| crystal | symmetry | functional | remark | energy of mixing from SrYAl4 and SrYGa4 in the F-43m structure [meV/atom] |
|---|---|---|---|---|
| Sr-Y-Al-Ga compound SrYAl$_{2}$Ga$_{2}$ | Imm2, No. 44 | r2SCAN meta-GGA | doubtful: two programs disagree under PBEsol | -12.37 |